Task: estimate the DFT (r2SCAN) result for Mg2Mn2C3 (C2/m).
Answer: net magnetic moment 0.00 μB/atom

Q: What does r²SCAN+rVV10 give for TaPmBr8 (P-1)?
A: The density is 4.96 g/cm³ and the energy above competing phases is 27 meV/atom.